DFT results

We ran DFT-r2SCAN on Ba<sub>3</sub>O<sub>5</sub>Pt (space group P4/mbm) and found that its Fermi-level DOS projected onto Ba 5d orbitals (per eV per Ba atom) is 0.074, its Fermi-level DOS projected onto Pt 5d orbitals (per eV per Pt atom) is 2.04 and its Fermi-level DOS projected onto O 2p orbitals (per eV per O atom) is 0.85.

We ran DFT-r2SCAN on AlMnPd<sub>5</sub> (space group P4/mmm) and found that its Fermi-level DOS projected onto Mn 3d orbitals (per eV per Mn atom) is 0.23, its Fermi-level DOS projected onto Pd 4d orbitals (per eV per Pd atom) is 0.29 and its Fermi-level DOS projected onto Al 3p orbitals (per eV per Al atom) is 0.29.

When PdZn<sub>2</sub>Zr<sub>2</sub> (space group P4/mbm) is calculated with DFT-r2SCAN, the Fermi-level DOS projected onto Zr 4d orbitals (per eV per Zr atom) is 1.23, the Fermi-level DOS projected onto Pd 4d orbitals (per eV per Pd atom) is 0.21 and the Fermi-level DOS projected onto Zn 3d orbitals (per eV per Zn atom) is 0.025.

When CuGa<sub>2</sub>Sc<sub>3</sub> (space group P-3m1) is calculated with DFT-r2SCAN, the Fermi-level DOS projected onto Sc 3d orbitals (per eV per Sc atom) is 0.84, the Fermi-level DOS projected onto Cu 3d orbitals (per eV per Cu atom) is 0.16, the Fermi-level DOS projected onto Ga 4s orbitals (per eV per Ga atom) is 0.021 and the Fermi-level DOS projected onto Ga 4p orbitals (per eV per Ga atom) is 0.21.

When MgNbNi<sub>2</sub> (space group P4/mmm) is calculated with DFT-r2SCAN, the Fermi-level DOS projected onto Nb 4d orbitals (per eV per Nb atom) is 0.92 and the Fermi-level DOS projected onto Ni 3d orbitals (per eV per Ni atom) is 0.55.

We ran DFT-r2SCAN on Ba<sub>4</sub>O<sub>12</sub>Pt<sub>3</sub>Y (space group C2/m) and found that its Fermi-level DOS projected onto Ba 5d orbitals (per eV per Ba atom) is 0.059, its Fermi-level DOS projected onto Y 4d orbitals (per eV per Y atom) is 0.022, its Fermi-level DOS projected onto Pt 5d orbitals (per eV per Pt atom) is 1.02 and its Fermi-level DOS projected onto O 2p orbitals (per eV per O atom) is 0.38.

We ran DFT-r2SCAN on Rh3SnTe5 (space group P2/m) and found that its Fermi-level DOS projected onto Rh 4d orbitals (per eV per Rh atom) is 0.46, its Fermi-level DOS projected onto Sn 5s orbitals (per eV per Sn atom) is 0.039, its Fermi-level DOS projected onto Sn 5p orbitals (per eV per Sn atom) is 0.15, its Fermi-level DOS projected onto Te 5s orbitals (per eV per Te atom) is 0.057 and its Fermi-level DOS projected onto Te 5p orbitals (per eV per Te atom) is 0.28.

When GdMg<sub>3</sub>PtRu<sub>2</sub>Y<sub>2</sub> (space group Amm2) is calculated with DFT-r2SCAN, the Fermi-level DOS projected onto Gd 5d orbitals (per eV per Gd atom) is 0.26, the Fermi-level DOS projected onto Gd 4f orbitals (per eV per Gd atom) is 0.017, the Fermi-level DOS projected onto Y 4d orbitals (per eV per Y atom) is 0.28, the Fermi-level DOS projected onto Ru 4d orbitals (per eV per Ru atom) is 0.44 and the Fermi-level DOS projected onto Pt 5d orbitals (per eV per Pt atom) is 0.062.

When Al<sub>7</sub>Ca<sub>3</sub>Ni<sub>2</sub> (space group R-3m) is calculated with DFT-r2SCAN, the Fermi-level DOS projected onto Ca 3d orbitals (per eV per Ca atom) is 0.45, the Fermi-level DOS projected onto Ni 3d orbitals (per eV per Ni atom) is 0.50 and the Fermi-level DOS projected onto Al 3p orbitals (per eV per Al atom) is 0.38.

When Cl<sub>12</sub>Fe<sub>3</sub>Na (space group R3c) is calculated with r2SCAN+U+rVV10, the Fermi-level DOS projected onto Fe 3d orbitals (per eV per Fe atom) is 0.18 and the Fermi-level DOS projected onto Cl 3p orbitals (per eV per Cl atom) is 0.59.

When AsBa<sub>4</sub>Br<sub>2</sub>S (space group P2/m) is calculated with r2SCAN+rVV10, the Fermi-level DOS projected onto Ba 5d orbitals (per eV per Ba atom) is 0.54, the Fermi-level DOS projected onto As 4s orbitals (per eV per As atom) is 0.00, the Fermi-level DOS projected onto As 4p orbitals (per eV per As atom) is 0.038, the Fermi-level DOS projected onto S 3p orbitals (per eV per S atom) is 0.019 and the Fermi-level DOS projected onto Br 4p orbitals (per eV per Br atom) is 0.021.

When MoSi (space group P2<sub>1</sub>3) is calculated with DFT-r2SCAN, the Fermi-level DOS projected onto Mo 4d orbitals (per eV per Mo atom) is 1.04 and the Fermi-level DOS projected onto Si 3p orbitals (per eV per Si atom) is 0.11.

We ran r2SCAN+rVV10 on AcAs<sub>4</sub>LaTh<sub>2</sub> (space group P2/m) and found that its Fermi-level DOS projected onto La 5d orbitals (per eV per La atom) is 0.56, its Fermi-level DOS projected onto La 4f orbitals (per eV per La atom) is 0.091, its Fermi-level DOS projected onto Ac 6d orbitals (per eV per Ac atom) is 0.51, its Fermi-level DOS projected onto Ac 5f orbitals (per eV per Ac atom) is 0.086, its Fermi-level DOS projected onto Th 6d orbitals (per eV per Th atom) is 0.52 and its Fermi-level DOS projected onto Th 5f orbitals (per eV per Th atom) is 0.25.

We ran DFT-r2SCAN on InRh<sub>6</sub>U (space group P4/mmm) and found that its Fermi-level DOS projected onto U 6d orbitals (per eV per U atom) is 0.23, its Fermi-level DOS projected onto U 5f orbitals (per eV per U atom) is 0.64, its Fermi-level DOS projected onto Rh 4d orbitals (per eV per Rh atom) is 0.67, its Fermi-level DOS projected onto In 5s orbitals (per eV per In atom) is 0.079 and its Fermi-level DOS projected onto In 5p orbitals (per eV per In atom) is 0.17.

We ran DFT-r2SCAN on AgCa<sub>3</sub>Ge<sub>3</sub> (space group C2/m) and found that its Fermi-level DOS projected onto Ca 3d orbitals (per eV per Ca atom) is 0.17, its Fermi-level DOS projected onto Ag 4d orbitals (per eV per Ag atom) is 0.057, its Fermi-level DOS projected onto Ge 4s orbitals (per eV per Ge atom) is 0.008 and its Fermi-level DOS projected onto Ge 4p orbitals (per eV per Ge atom) is 0.27.

We ran DFT-r2SCAN on GaInMg<sub>2</sub>Zn (space group P2<sub>1</sub>/m) and found that its Fermi-level DOS projected onto Zn 3d orbitals (per eV per Zn atom) is 0.009, its Fermi-level DOS projected onto In 5s orbitals (per eV per In atom) is 0.048, its Fermi-level DOS projected onto In 5p orbitals (per eV per In atom) is 0.53, its Fermi-level DOS projected onto Ga 4s orbitals (per eV per Ga atom) is 0.057 and its Fermi-level DOS projected onto Ga 4p orbitals (per eV per Ga atom) is 0.48.

When AuInSn (space group P-1) is calculated with DFT-r2SCAN, the Fermi-level DOS projected onto Au 5d orbitals (per eV per Au atom) is 0.077, the Fermi-level DOS projected onto In 5s orbitals (per eV per In atom) is 0.12, the Fermi-level DOS projected onto In 5p orbitals (per eV per In atom) is 0.23, the Fermi-level DOS projected onto Sn 5s orbitals (per eV per Sn atom) is 0.11 and the Fermi-level DOS projected onto Sn 5p orbitals (per eV per Sn atom) is 0.25.

When GaLa<sub>2</sub>Si<sub>2</sub> (space group C2/m) is calculated with DFT-r2SCAN, the Fermi-level DOS projected onto La 5d orbitals (per eV per La atom) is 0.39, the Fermi-level DOS projected onto La 4f orbitals (per eV per La atom) is 0.065, the Fermi-level DOS projected onto Ga 4s orbitals (per eV per Ga atom) is 0.043, the Fermi-level DOS projected onto Ga 4p orbitals (per eV per Ga atom) is 0.12 and the Fermi-level DOS projected onto Si 3p orbitals (per eV per Si atom) is 0.16.

We ran r2SCAN+rVV10 on Ba4IrCuZn2 (space group P-6m2) and found that its Fermi-level DOS projected onto Ba 5d orbitals (per eV per Ba atom) is 0.68, its Fermi-level DOS projected onto Ir 5d orbitals (per eV per Ir atom) is 0.34, its Fermi-level DOS projected onto Cu 3d orbitals (per eV per Cu atom) is 0.043 and its Fermi-level DOS projected onto Zn 3d orbitals (per eV per Zn atom) is 0.007.

When AgZn<sub>5</sub>Zr<sub>4</sub> (space group P4/mmm) is calculated with DFT-r2SCAN, the Fermi-level DOS projected onto Zr 4d orbitals (per eV per Zr atom) is 0.73, the Fermi-level DOS projected onto Ag 4d orbitals (per eV per Ag atom) is 0.027 and the Fermi-level DOS projected onto Zn 3d orbitals (per eV per Zn atom) is 0.009.

When Pd<sub>2</sub>YZn<sub>9</sub> (space group I4<sub>1</sub>/amd) is calculated with DFT-r2SCAN, the Fermi-level DOS projected onto Y 4d orbitals (per eV per Y atom) is 1.27, the Fermi-level DOS projected onto Pd 4d orbitals (per eV per Pd atom) is 0.22 and the Fermi-level DOS projected onto Zn 3d orbitals (per eV per Zn atom) is 0.009.

When Pd<sub>2</sub>Pt<sub>5</sub>V (space group Pbam) is calculated with DFT-r2SCAN, the Fermi-level DOS projected onto V 3d orbitals (per eV per V atom) is 1.19, the Fermi-level DOS projected onto Pd 4d orbitals (per eV per Pd atom) is 0.86 and the Fermi-level DOS projected onto Pt 5d orbitals (per eV per Pt atom) is 0.85.

We ran DFT-r2SCAN on La2Zn3Ge (space group Fmmm) and found that its Fermi-level DOS projected onto La 5d orbitals (per eV per La atom) is 1.08, its Fermi-level DOS projected onto La 4f orbitals (per eV per La atom) is 0.088, its Fermi-level DOS projected onto Zn 3d orbitals (per eV per Zn atom) is 0.010, its Fermi-level DOS projected onto Ge 4s orbitals (per eV per Ge atom) is 0.010 and its Fermi-level DOS projected onto Ge 4p orbitals (per eV per Ge atom) is 0.13.

We ran DFT-r2SCAN on CoMg<sub>2</sub>RuSb<sub>2</sub> (space group Ibam) and found that its Fermi-level DOS projected onto Co 3d orbitals (per eV per Co atom) is 0.71, its Fermi-level DOS projected onto Ru 4d orbitals (per eV per Ru atom) is 0.85, its Fermi-level DOS projected onto Sb 5s orbitals (per eV per Sb atom) is 0.027 and its Fermi-level DOS projected onto Sb 5p orbitals (per eV per Sb atom) is 0.47.

When Nb4GeC2P (space group P-6m2) is calculated with DFT-r2SCAN, the Fermi-level DOS projected onto Nb 4d orbitals (per eV per Nb atom) is 0.52, the Fermi-level DOS projected onto Ge 4s orbitals (per eV per Ge atom) is 0.021, the Fermi-level DOS projected onto Ge 4p orbitals (per eV per Ge atom) is 0.30, the Fermi-level DOS projected onto C 2p orbitals (per eV per C atom) is 0.10 and the Fermi-level DOS projected onto P 3p orbitals (per eV per P atom) is 0.11.

We ran DFT-r2SCAN on Mn<sub>8</sub>NbSc<sub>3</sub> (space group P1) and found that its Fermi-level DOS projected onto Sc 3d orbitals (per eV per Sc atom) is 0.84, its Fermi-level DOS projected onto Nb 4d orbitals (per eV per Nb atom) is 1.01 and its Fermi-level DOS projected onto Mn 3d orbitals (per eV per Mn atom) is 0.57.

We ran DFT-r2SCAN on GaMg<sub>3</sub>Pt<sub>2</sub>Y<sub>3</sub> (space group P-62m) and found that its Fermi-level DOS projected onto Y 4d orbitals (per eV per Y atom) is 1.06, its Fermi-level DOS projected onto Pt 5d orbitals (per eV per Pt atom) is 0.19, its Fermi-level DOS projected onto Ga 4s orbitals (per eV per Ga atom) is 0.028 and its Fermi-level DOS projected onto Ga 4p orbitals (per eV per Ga atom) is 0.80.

We ran DFT-r2SCAN on N<sub>2</sub>PSZr<sub>4</sub> (space group P-6m2) and found that its Fermi-level DOS projected onto Zr 4d orbitals (per eV per Zr atom) is 0.68, its Fermi-level DOS projected onto P 3p orbitals (per eV per P atom) is 0.093, its Fermi-level DOS projected onto N 2p orbitals (per eV per N atom) is 0.069 and its Fermi-level DOS projected onto S 3p orbitals (per eV per S atom) is 0.081.

When Ga<sub>2</sub>Mg<sub>4</sub>Zn (space group R-3m) is calculated with DFT-r2SCAN, the Fermi-level DOS projected onto Zn 3d orbitals (per eV per Zn atom) is 0.011, the Fermi-level DOS projected onto Ga 4s orbitals (per eV per Ga atom) is 0.040 and the Fermi-level DOS projected onto Ga 4p orbitals (per eV per Ga atom) is 0.77.

When Ga<sub>6</sub>SnZn (space group P4/mmm) is calculated with DFT-r2SCAN, the Fermi-level DOS projected onto Zn 3d orbitals (per eV per Zn atom) is 0.012, the Fermi-level DOS projected onto Ga 4s orbitals (per eV per Ga atom) is 0.14, the Fermi-level DOS projected onto Ga 4p orbitals (per eV per Ga atom) is 0.29, the Fermi-level DOS projected onto Sn 5s orbitals (per eV per Sn atom) is 0.095 and the Fermi-level DOS projected onto Sn 5p orbitals (per eV per Sn atom) is 0.38.

When CuTi<sub>6</sub>Zn (space group P4/mmm) is calculated with DFT-r2SCAN, the Fermi-level DOS projected onto Ti 3d orbitals (per eV per Ti atom) is 1.37, the Fermi-level DOS projected onto Cu 3d orbitals (per eV per Cu atom) is 0.23 and the Fermi-level DOS projected onto Zn 3d orbitals (per eV per Zn atom) is 0.026.

When La3Ru3Zn8 (space group Immm) is calculated with DFT-r2SCAN, the Fermi-level DOS projected onto La 5d orbitals (per eV per La atom) is 0.70, the Fermi-level DOS projected onto La 4f orbitals (per eV per La atom) is 0.090, the Fermi-level DOS projected onto Ru 4d orbitals (per eV per Ru atom) is 0.66 and the Fermi-level DOS projected onto Zn 3d orbitals (per eV per Zn atom) is 0.012.